[AK13] PbSnMgTe3 (C2/m), C2 order with 57% unlike pairs (remark: doubtful: a label or description may not fit the structure that was computed): onset of strong absorption (10 per μm) = 1.461 eV, reflectance at 589 nm = 47.38 %, refractive index at 589 nm = 4.514, extinction coefficient at 589 nm = 1.978, refractive index at 193 nm = 1.643, extinction coefficient at 193 nm = 1.269
[HISS] ScAuPd4 (F-43m), on the lattice of ErAuPd4: theoretical band gap = 0.0 eV